formula & case & functional & remark & Al-N bond length (min) [Å] & longest Al–N bond length [Å] & substrate–adsorbate bond distance d(Al–Cl) [Å] \\
\hline
AlN(0001), with three F for every four top Al atoms & surface Al atom (bonded to 3 N, and to Cl of the adsorbate; 1.8 Å below the adsorbate-free surface's top heavy atom) beside intact adsorbed AlMe2Cl, coverage 1.00 per nm² & r2SCAN+rVV10 & the slab has an unscreened polarization field; at best metastable, as a reacted form is lower; a bond of the surface opens & 1.86 & 1.88 & 2.27 \\